Computed values

crystal	theory	remark	energy barrier for migration along [1-10] of the pair formed by Au on a Rh site and a Rh vacancy [eV]	energy barrier for migration along [33-2] of the pair formed by Au on a Rh site and a Rh vacancy [eV]
diffusion of Au along the Σ11 (113)[1-10] symmetric tilt GB in fcc Rh	GGA-PBEsol	the same calculation in r2SCAN missed its lab check	1.24	2.16